Computed values

HF-induced Si–O bond scission in Si(CH₃)(OH)₂–OSi(OH)₃ (low-k OSG cluster model) in water, associative pathway, 3 additional explicit waters, etchant concentration 1 mol/L | PBE0-D3(BJ)/SMD//B3LYP-D4 (remark: this method missed its lab check) | relative Gibbs energy of the pre-reactive complex (25 °C, separated reactants as zero): 9.4 kJ/mol | activation free energy from the separated reactants to the first transition state (Si–F bond formation) at 25 °C: 71.7 kJ/mol | free energy ΔG of the reaction intermediate referenced to infinitely separated reactants (adduct, 25 °C): 52.7 kJ/mol | ΔG(separated reactants → TS2) for Si–O bond cleavage with transfer of hydrogen at 25 °C: 54.9 kJ/mol | Gibbs free energy of the product complex relative to the separated reactants at 25 °C: 5.5 kJ/mol
the aqueous oxidation of the Ga-Sb bond of GaCl2(H2O)-SbH2 (a cluster model of GaSb) by H2O2, 3 further explicit waters, etchant at 1 mol/L, multistep oxidation | ωB97M-V/SMD//B3LYP-D4 (remark: this method missed its lab check; includes the metal's uptake of water; the metal may hold too few waters) | relative Gibbs energy of the pre-reactive complex (25 °C, separated reactants as zero): 8.0 kJ/mol | Gibbs energy of the intermediate relative to the separated reactants (with the bond whole and no new group other than water on the metal after the oxidant has split, 25 °C): -260.3 kJ/mol | Gibbs energy of the second transition state relative to the separated reactants (Ga-O forms and Ga-Sb breaks, 25 °C): -252.4 kJ/mol | Gibbs free energy of the product complex relative to the separated reactants at 25 °C: -337.1 kJ/mol
HF-induced Si–O bond scission in Si(CH₃)₃–OH (low-k OSG cluster model) in water, 3 additional explicit water molecules, 1 M etchant, direct pathway without adduct formation | DLPNO-CCSD(T)/CBS//B3LYP-D4 plus ωB97M-V/SMD solvation (remark: this method missed its lab check) | relative Gibbs energy of the pre-reactive complex (25 °C, separated reactants as zero): 27.0 kJ/mol | ΔG_TS vs. isolated reactants (Si–F formation + Si–O scission, T = 25 °C): 107.6 kJ/mol | Gibbs free energy of the product complex relative to the separated reactants at 25 °C: 1.0 kJ/mol
reaction of the F⁻ anion with the silicon nitride model compound Si(NH₂)₂(OH)-NH₂ to break the Si–N bond under aqueous conditions, associative pathway, 3 additional explicit waters, etchant concentration 1 mol/L | PBE0-D3(BJ)/SMD//B3LYP-D4 (remark: this method missed its lab check) | relative Gibbs energy of the pre-reactive complex (25 °C, separated reactants as zero): 12.2 kJ/mol | activation free energy from the separated reactants to the first transition state (Si–F bond formation) at 25 °C: 60.8 kJ/mol | free energy of intermediate 1 (adduct) at 25 °C with respect to the separated reactants: 42.4 kJ/mol | ΔG‡(TS2, H transfer) measured from the separated reactants at 25 °C: 44.3 kJ/mol | ΔG(IM2) relative to isolated reactants (adduct, T = 25 °C): 32.9 kJ/mol | TS3 free energy vs. free reactants (H transfer with Si-N bond rupture, 25 °C): 37.5 kJ/mol
silicon–bromine bond cleavage by HF in aqueous media on a halogen-etched silicon surface modeled as a SiH₂(SiH₃)–Br cluster, associative pathway, 3 additional explicit waters, etchant concentration 1 mol/L | DLPNO-CCSD(T)/CBS//B3LYP-D4 plus ωB97M-V/SMD solvation (remark: this method missed its lab check) | relative Gibbs energy of the pre-reactive complex (25 °C, separated reactants as zero): 34.6 kJ/mol | free energy ΔG of the reaction intermediate referenced to infinitely separated reactants (adduct, 25 °C): 10.0 kJ/mol | Gibbs free energy of the product complex relative to the separated reactants at 25 °C: -8.1 kJ/mol
OH⁻-mediated Si–N bond breaking in the Si(OH)₃-NH₂ cluster model of silicon nitride in water, no further explicit waters, etchant at 1 mol/L, associative path | PBE0-D3(BJ)/SMD//B3LYP-D4 (remark: this method missed its lab check; with so few waters the separated reactants lie too high, so the etchant seems too reactive) | relative Gibbs energy of the pre-reactive complex (25 °C, separated reactants as zero): -47.9 kJ/mol | activation free energy from the separated reactants to the first transition state (Si–O bond formation) at 25 °C: 40.8 kJ/mol | free energy ΔG of the reaction intermediate referenced to infinitely separated reactants (adduct, 25 °C): -15.9 kJ/mol | Gibbs free energy of the product complex relative to the separated reactants at 25 °C: -83.6 kJ/mol
Si–N hydrolysis at Si(OH)₂-NH in cyclic Si(OH)₂NH(SiH₂NH)₃ (silicon nitride cluster model, aq, H₃PO₄-assisted), associative pathway, 3 additional explicit waters, etchant concentration 1 mol/L | ωB97M-V/C-PCM//B3LYP-D4 (remark: this method missed its lab check) | relative Gibbs energy of the pre-reactive complex (25 °C, separated reactants as zero): 38.4 kJ/mol | activation free energy from the separated reactants to the first transition state (Si–O bond formation) at 25 °C: 55.6 kJ/mol | free energy of intermediate 1 (adduct) at 25 °C with respect to the separated reactants: 46.1 kJ/mol | ΔG‡(TS2, H transfer) measured from the separated reactants at 25 °C: 65.2 kJ/mol | ΔG(IM2) relative to isolated reactants (adduct, T = 25 °C): 44.2 kJ/mol | relative Gibbs energy of TS3 (Si-N scission, 25 °C, separated reactants = 0): 49.8 kJ/mol
cleavage of the Ge–H bond in the germanium cluster model GeH(GeH₃)₂–H by HF in aqueous solution, 1 further explicit water, etchant at 1 mol/L, direct path with no adduct | LC-ωPBE-D3(BJ)/SMD//B3LYP-D4 (remark: this method missed its lab check) | relative Gibbs energy of the pre-reactive complex (25 °C, separated reactants as zero): 25.6 kJ/mol | G(TS) − ΣG(isolated reactants) at 25 °C for Ge–F formation and Ge–H scission with H transfer: 167.2 kJ/mol | Gibbs free energy of the product complex relative to the separated reactants at 25 °C: 15.6 kJ/mol
the aqueous cleavage of the Si-O bond of Si(OH)3-OSiH3 (a cluster model of SiO2) by water (helped by H2SO4), 3 further explicit waters, etchant at 1 mol/L, its parts already together, associative path | LC-ωPBE-D3(BJ)/SMD//B3LYP-D4 (remark: this method missed its lab check) | relative Gibbs energy of the pre-reactive complex (25 °C, separated reactants as zero): 18.7 kJ/mol | ΔG at 25 °C from the separated reactants to the first transition state (Si–O bond formation with hydrogen transfer): 66.6 kJ/mol | free energy of intermediate 1 (adduct) at 25 °C with respect to the separated reactants: 60.4 kJ/mol | ΔG(IM2) relative to isolated reactants (adduct, T = 25 °C): 73.1 kJ/mol | Gibbs free energy of the product complex relative to the separated reactants at 25 °C: 36.4 kJ/mol
HF attack in water that cleaves the Si–N bond at the Si(NH₂)-NH corner of a Si₄(NH)₆ cage (a model of silicon nitride with the other corners H-capped), 3 additional explicit water molecules, 1 M etchant, direct pathway without adduct formation | r²SCAN-D4/SMD//B3LYP-D4 (remark: this method missed its lab check) | relative Gibbs energy of the pre-reactive complex (25 °C, separated reactants as zero): -1.5 kJ/mol | ΔG_TS vs. isolated reactants (Si–F formation + Si–N scission, T = 25 °C): 7.7 kJ/mol | Gibbs free energy of the product complex relative to the separated reactants at 25 °C: -113.4 kJ/mol
Si-N bond-breaking step in wet etching of SiCN (modeled by the Si(NH₂)₃-NHCH₃ cluster) by liquid water, associative mechanism, in pure water, 3 extra water molecules treated explicitly | r²SCAN-D4/SMD//B3LYP-D4 (remark: this method missed its lab check) | relative Gibbs energy of the pre-reactive complex (25 °C, separated reactants as zero): 0.4 kJ/mol | activation free energy from the separated reactants to the first transition state (Si–O bond formation) at 25 °C: 53.3 kJ/mol | free energy ΔG of the reaction intermediate referenced to infinitely separated reactants (adduct, 25 °C): -20.7 kJ/mol | free energy of the second transition state (Si–N bond breaking) relative to the isolated reactants at 25 °C: -12.7 kJ/mol | Gibbs free energy of the product complex relative to the separated reactants at 25 °C: -75.5 kJ/mol
aqueous-phase oxidation by peroxyacetic acid of the Si-Si bond in silicon modeled as a SiH(SiH₃)₂-SiH₃ cluster, concerted oxidation with 3 additional explicit waters, etchant concentration 1 mol L⁻¹ | r²SCAN-D4/SMD//B3LYP-D4 (remark: this method missed its lab check) | relative Gibbs energy of the pre-reactive complex (25 °C, separated reactants as zero): 22.1 kJ/mol | Gibbs energy of the transition state relative to the separated reactants (2 Si-O bonds form, Si-Si breaks, O-O breaks and 2 H transfers, 25 °C): 67.4 kJ/mol | Gibbs free energy of the product complex relative to the separated reactants at 25 °C: -435.3 kJ/mol